| crystal | symmetry | method | calculated VBM–CBM gap [eV] |
|---|---|---|---|
| AgCuAl6 | Cmmm | HSE | 0.0 |